## 2H-tungsten ditelluride in No. 194
r2SCAN+rVV10 results
wavenumber of the lowest-lying optical phonon at the Brillouin zone centre (negative if imaginary): 21.37 cm^-1
orientation-averaged phonon thermal conductivity at room temperature: 17.58 W/mK
lattice thermal conductivity perpendicular to the c axis at room temperature: 25.21 W/mK
phonon thermal conductivity along the c-axis at room temperature: 2.310 W/mK
average κ$_L$ at room temperature (isotopically pure): 18.12 W/mK

## rhombohedral magnesium selenide (MgSe) in No. 160
PBEsol results
wavenumber of the lowest-lying optical phonon at the Brillouin zone centre (negative if imaginary): 47.47 cm^-1
orientation-averaged phonon thermal conductivity at room temperature: 14.19 W/mK
lattice thermal conductivity perpendicular to the c axis at room temperature: 14.41 W/mK
phonon thermal conductivity along the c-axis at room temperature: 13.74 W/mK
average κ$_L$ at room temperature (isotopically pure): 15.13 W/mK

## tetragonal calcium selenogallate (CaGa$_2$Se$_4$) in No. 111
PBEsol+D3(BJ) results
wavenumber of the lowest-lying optical phonon at the Brillouin zone centre (negative if imaginary): 52.49 cm^-1

## trigonal GaAl$_2$N$_3$ in No. 156
PBEsol results
wavenumber of the lowest-lying optical phonon at the Brillouin zone centre (negative if imaginary): 145.2 cm^-1
orientation-averaged phonon thermal conductivity at room temperature: 130.1 W/mK
lattice thermal conductivity perpendicular to the c axis at room temperature: 156.8 W/mK
phonon thermal conductivity along the c-axis at room temperature: 76.77 W/mK
average κ$_L$ at room temperature (isotopically pure): 137.3 W/mK

## CrCuTe4 in P2/m, +1.5% biaxial strain in the (100) plane
PBEsol results
wavenumber of the lowest-lying optical phonon at the Brillouin zone centre (negative if imaginary): 51.67 cm^-1

## tetragonal NiAg$_4$Cu$_2$ in No. 139
SevenNet-0 (machine-learned potential) results
wavenumber of the lowest-lying optical phonon at the Brillouin zone centre (negative if imaginary): -49.98 cm^-1

## PbCdSn2Se4 in P2/m
PET-OMAD-S (machine-learned potential) results
wavenumber of the lowest-lying optical phonon at the Brillouin zone centre (negative if imaginary): 33.36 cm^-1

## Cd3Hg2S4Te in Imm2, at 2 GPa
PET-MAD-S 1.6 (machine-learned potential) results
wavenumber of the lowest-lying optical phonon at the Brillouin zone centre (negative if imaginary): 19.55 cm^-1

## tetragonal SrHg$_3$Ga in No. 107, +1.5% strain applied along the [100] axis
r2SCAN results
wavenumber of the lowest-lying optical phonon at the Brillouin zone centre (negative if imaginary): 19.52 cm^-1

## trigonal Al$_6$P$_5$As in No. 156
r2SCAN results
wavenumber of the lowest-lying optical phonon at the Brillouin zone centre (negative if imaginary): 60.20 cm^-1
orientation-averaged phonon thermal conductivity at room temperature: 59.14 W/mK
lattice thermal conductivity perpendicular to the c axis at room temperature: 72.40 W/mK
average κ$_L$ at room temperature (isotopically pure): 59.14 W/mK

## WAlO4 in C2/m
PBEsol results
wavenumber of the lowest-lying optical phonon at the Brillouin zone centre (negative if imaginary): 155.6 cm^-1

## NbCoNiAl in F-43m, +2% uniaxial strain along [111]
SevenNet-l3i5 (machine-learned potential) results
wavenumber of the lowest-lying optical phonon at the Brillouin zone centre (negative if imaginary): 73.59 cm^-1